{"compound": "Zn3Mo", "space_group": "Pm-3m", "method": "r2SCAN with the coupling to phonons", "linear specific heat coefficient γel (r2SCAN, incl. any SOC correction) [mJ/(mol K²)]": 2.38}
{"compound": "Zr3InN2", "space_group": "P63/mmc", "method": "r2SCAN with the coupling to phonons", "linear specific heat coefficient γel (r2SCAN, incl. any SOC correction) [mJ/(mol K²)]": 11.96}
{"compound": "Os2Th4Br3", "space_group": "P-3m1", "method": "Eliashberg theory (on r2SCAN's linear response, with PBEsol's spin-orbit correction)", "linear specific heat coefficient γel (r2SCAN, incl. any SOC correction) [mJ/(mol K²)]": 21.44, "r2SCAN superconducting critical temperature from the anisotropic Eliashberg equations with any spin–orbit coupling (SOC) correction applied [K]": 1.9, "electron-phonon interaction constant λ": 0.67, "Tc (isotropic Migdal–Eliashberg) [K]": 1.6, "clean-limit λL (r2SCAN, SOC-corrected where applicable) [nm]": 114, "clean-limit coherence length (r2SCAN, with any SOC correction) [nm]": 154}
{"compound": "Hf2Si", "space_group": "I4/mcm", "method": "Eliashberg theory (on r2SCAN's linear response, with PBEsol's spin-orbit correction)", "linear specific heat coefficient γel (r2SCAN, incl. any SOC correction) [mJ/(mol K²)]": 3.64, "r2SCAN superconducting critical temperature from the anisotropic Eliashberg equations with any spin–orbit coupling (SOC) correction applied [K]": 0.0, "electron-phonon interaction constant λ": 0.25, "isotropic Eliashberg Tc (r2SCAN, SOC-corrected where applicable) [K]": 0.0, "product λ⟨ω²⟩ of EPC constant and mean square phonon frequency in r2SCAN, with any SOC correction [meV²]": 105, "logarithmic average phonon frequency ω_log [meV]": 16.7}
{"compound": "Nb4C3", "space_group": "C2/m", "system": "spin-orbit: if heavy", "method": "r2SCAN with the coupling to phonons", "linear specific heat coefficient γel (r2SCAN, incl. any SOC correction) [mJ/(mol K²)]": 9.46}
{"compound": "Pd5La", "space_group": "P6/mmm", "method": "r2SCAN with the coupling to phonons", "linear specific heat coefficient γel (r2SCAN, incl. any SOC correction) [mJ/(mol K²)]": 28.18}
{"compound": "Hf2GaSb3", "space_group": "P-4m2", "method": "Eliashberg theory (on r2SCAN's linear response, with PBEsol's spin-orbit correction)", "linear specific heat coefficient γel (r2SCAN, incl. any SOC correction) [mJ/(mol K²)]": 7.87, "r2SCAN superconducting critical temperature from the anisotropic Eliashberg equations with any spin–orbit coupling (SOC) correction applied [K]": 1.1, "electron-phonon interaction constant λ": 0.50, "Tc (isotropic Migdal–Eliashberg) [K]": 1.0, "clean-limit λL (r2SCAN, SOC-corrected where applicable) [nm]": 62, "clean-limit coherence length (r2SCAN, with any SOC correction) [nm]": 543}
{"compound": "CaTi3Bi4", "space_group": "Fmmm", "method": "Eliashberg theory (on r2SCAN's linear response, with PBEsol's spin-orbit correction)", "linear specific heat coefficient γel (r2SCAN, incl. any SOC correction) [mJ/(mol K²)]": 9.87, "r2SCAN superconducting critical temperature from the anisotropic Eliashberg equations with any spin–orbit coupling (SOC) correction applied [K]": 0.0, "electron-phonon interaction constant λ": 0.29, "Tc (isotropic Migdal–Eliashberg) [K]": 0.0, "product λ⟨ω²⟩ of EPC constant and mean square phonon frequency in r2SCAN, with any SOC correction [meV²]": 111, "logarithmic moment ω_log of the Eliashberg spectral function at the r2SCAN level, after any spin-orbit correction [meV]": 15.2}
{"compound": "Cu3SrSi2", "space_group": "P6/mmm", "system": "spin-orbit: if heavy", "method": "r2SCAN with the coupling to phonons", "linear specific heat coefficient γel (r2SCAN, incl. any SOC correction) [mJ/(mol K²)]": 7.94}
{"compound": "Pd3Ca2", "space_group": "Immm", "method": "r2SCAN with the coupling to phonons", "linear specific heat coefficient γel (r2SCAN, incl. any SOC correction) [mJ/(mol K²)]": 4.04}
{"compound": "Pd2Te", "space_group": "Pnma", "method": "Eliashberg theory (on r2SCAN's linear response, with PBEsol's spin-orbit correction)", "linear specific heat coefficient γel (r2SCAN, incl. any SOC correction) [mJ/(mol K²)]": 5.18, "r2SCAN superconducting critical temperature from the anisotropic Eliashberg equations with any spin–orbit coupling (SOC) correction applied [K]": 0.8, "electron-phonon interaction constant λ": 0.54, "Tc (isotropic Migdal–Eliashberg) [K]": 0.7, "clean-limit λL (r2SCAN, SOC-corrected where applicable) [nm]": 67, "clean-limit coherence length (r2SCAN, with any SOC correction) [nm]": 536}
{"compound": "Y4Mg3Ir2", "space_group": "P2/m", "method": "Eliashberg theory (on r2SCAN's linear response, with PBEsol's spin-orbit correction)", "linear specific heat coefficient γel (r2SCAN, incl. any SOC correction) [mJ/(mol K²)]": 21.46, "r2SCAN superconducting critical temperature from the anisotropic Eliashberg equations with any spin–orbit coupling (SOC) correction applied [K]": 0.4, "electron-phonon interaction constant λ": 0.44, "Tc (isotropic Migdal–Eliashberg) [K]": 0.4, "clean-limit λL (r2SCAN, SOC-corrected where applicable) [nm]": 79, "clean-limit coherence length (r2SCAN, with any SOC correction) [nm]": 911}